{"compound": "YLu3O6", "space_group": "No. 8", "method": "MACE-MPA-0 (machine-learned potential)", "Y2O3–Lu2O3 mixing energy (P-3m1 endmembers as reference) [meV atom⁻¹]": 4.739}